Calculated properties

Y4Ni3In16 (space group No. 123) / DFT (r2SCAN) / ωp 3.47 eV / root mean square (RMS) electron velocity on the Fermi surface 5.23 ×10⁵ m/s / ρλ 23.1 ×10⁻¹⁶ Ω m² / lowest Drude plasma frequency 2.42 eV / plasma frequency along the direction where it is highest 3.89 eV / ρλ along the most favorable axis 18.7 ×10⁻¹⁶ Ω m²
BaAgScSe3 (space group P21/m) / r2SCAN+rVV10 / NN Ag–Se separation 2.61 Å / NN Sc–Se separation 2.69 Å / NN Ba–Se separation 3.22 Å
Ca2Cu2Ge3 (space group Cmcm) / DFT (r2SCAN) / formation energy from the elements -0.5 eV atom⁻¹
Na2MnGaF8 (space group No. 65) / r2SCAN+U / m*_DOS (electrons) 27 m_0 / electron effective density of states (Nc) at 300 K 3.5e+21 per cm³ / separation between the lowest conduction band and the next one of the same spin 2.02 eV / hole density-of-states effective mass 19 m_0 / NV (300 K) 2.1e+21 per cm³ / energy offset ΔE to the next same-spin valence band 1.22 eV
CaMg30ZnO32 (space group No. 123) / hybrid DFT (HSE06) / calculated energy band gap 6.2 eV
Sr2Pd4Ga3Sn (space group P-4m2) / DFT (r2SCAN) / CIELAB lightness 87 / a* (CIELAB colour) -2 / b* 14 / chroma (C*ab) 14
Zr3Co2Zn9 (space group Immm) / DFT (r2SCAN) / main component Vzz of the EFG tensor at Co -2.21 ×10²¹ V/m² / η of the EFG at Co 0.95 / size of the Co NMR quadrupolar coupling CQ 22.5 MHz / highest ν_NQR(Co) 4.35 MHz
LaMgAu2Ga2 (space group No. 164) / DFT (r2SCAN) (remark: metallic, and in good metals electrons carry most of the heat) / Pugh's ratio B/G 2.28 / compressional wave velocity 3.91 km s⁻¹ / transverse sound velocity 2.06 km s⁻¹ / mean sound speed 2.30 km s⁻¹ / θ_Debye 249 K / κL,min 0.59 W/(m·K)